Simulation summary

[r²SCAN+U] trirutile LiFe2F6 (P42nm): K/G = 2.28, longitudinal sound velocity vL = 5.74 km/s, sound velocity vT (shear mode) = 3.02 km/s, average elastic wave velocity vm = 3.38 km/s, Debye characteristic temperature = 449 K, glass limit of κ_lat = 1.3 W/(m·K)
[r²SCAN] MnRuIrAl (F-43m) (remark: metallic, and in good metals electrons carry most of the heat): K/G = 1.69, longitudinal sound velocity vL = 5.96 km/s, sound velocity vT (shear mode) = 3.43 km/s, average elastic wave velocity vm = 3.81 km/s, Debye characteristic temperature = 477 K, glass limit of κ_lat = 1.3 W/(m·K)
[r²SCAN] Sc3ZrGe2C2 (P3m1) (remark: metallic, and in good metals electrons carry most of the heat): K/G = 1.45, longitudinal sound velocity vL = 6.83 km/s, sound velocity vT (shear mode) = 4.09 km/s, average elastic wave velocity vm = 4.53 km/s, Debye characteristic temperature = 529 K, glass limit of κ_lat = 1.3 W/(m·K)
[r²SCAN] Sr2CrPt4Ge3 (P-4m2) (remark: metallic, and in good metals electrons carry most of the heat): K/G = 4.89, longitudinal sound velocity vL = 3.66 km/s, sound velocity vT (shear mode) = 1.47 km/s, average elastic wave velocity vm = 1.66 km/s, Debye characteristic temperature = 183 K, glass limit of κ_lat = 0.50 W/(m·K)
[r²SCAN] Li3PrSb2 (P-3m1): K/G = 1.30, longitudinal sound velocity vL = 4.27 km/s, sound velocity vT (shear mode) = 2.63 km/s, average elastic wave velocity vm = 2.90 km/s, Debye characteristic temperature = 306 K, glass limit of κ_lat = 0.66 W/(m·K)
[r²SCAN] AgPdO3 (Cmmm) (remark: metallic, and in good metals electrons carry most of the heat): K/G = 3.87, longitudinal sound velocity vL = 5.68 km/s, sound velocity vT (shear mode) = 2.49 km/s, average elastic wave velocity vm = 2.81 km/s, Debye characteristic temperature = 368 K, glass limit of κ_lat = 1.1 W/(m·K)
[r²SCAN+rVV10] AuInSe2 (I-42m): K/G = 3.03, longitudinal sound velocity vL = 2.33 km/s, sound velocity vT (shear mode) = 1.12 km/s, average elastic wave velocity vm = 1.25 km/s, Debye characteristic temperature = 123 K, glass limit of κ_lat = 0.28 W/(m·K)
[r²SCAN] LaNiB4 (I4/mmm) (remark: metallic, and in good metals electrons carry most of the heat): K/G = 1.25, longitudinal sound velocity vL = 7.84 km/s, sound velocity vT (shear mode) = 4.88 km/s, average elastic wave velocity vm = 5.38 km/s, Debye characteristic temperature = 722 K, glass limit of κ_lat = 2.0 W/(m·K)